Simulation summary

At the HSE06 (partly with r²SCAN force constants) + T-matrix and Boltzmann transport level, Ge at the Si position (Ge_Si) in beta-trisilicon tetranitride in P6₃/m, no. 176 (charge -2, Ge relaxed off the site, like an interstitial beside a vacancy, no free-carrier scattering, 1e20 defects/cm³, averaged over directions) (remark: the same calculation in r2SCAN missed its lab check on dopants that give free carriers; the defect's scattering is probably a little low; may not be converged in the phonon mesh; this method makes the pure crystal's conductivity far too high) shows an additional thermal resistivity at 300 K of 7.8 m K/kW.